When ordered In₀.₅Al₀.₅As₀.₃₇₅P₀.₁₂₅Sb₀.₅ in R3m is calculated with GGA-PBE, the mixing enthalpy with respect to R3m InAlAsSb and R3m InAlPSb is 1.158 meV per atom.